Simulation summary

* GaAlO3 (Cm), under biaxial strain of -1% in the (100) plane: SevenNet-l3i5 (machine-learned potential) ΔE vs. the undeformed cell 1.704 meV atom⁻¹, average in-plane stress (σxx + σyy)/2 (tensile > 0) -2.671 GPa
* α-Ga2O3 (R-3c), -3% biaxial strain in the (0001) plane: HSE06@PBE theoretical energy gap 4.9 eV [experiment: unstrained Ga2O3 (α, corundum, R-3c): band gap = 5.1 eV]
* CuAlC2O6 (R-3), +1.5% biaxial strain in the (0001) plane, other dimensions held: r²SCAN theoretical minimum direct energy gap 1.922 eV
* LaY3O6 (R3), under biaxial strain of +1.2% in the (0001) plane: PBEsol ε⊥ (normal to the (0001) plane) -1.287 %
* hcp lanthanum, (0001) plane strained biaxially by +1.6%, remaining dimensions unchanged: TPSS density of electronic states g(E) within roughly 0.2 eV on either side of the Fermi level 2.028 states/eV per atom
* Cd2Hg2SeTe3 (Cm): RPBE volume per atom 37 A^3/atom
* AgCu2Ge (Pm): r²SCAN minimum distance from Ge to its nearest neighbors 2.482 Å, distance from Ge to its farthest first-shell neighbor 3.128 Å
* PbSnCl4, free-standing 2D crystal, uniaxial strain εxx = +4%, x ∥ shortest lattice vector: HSE06@PBE theoretical minimum direct energy gap 3.859 eV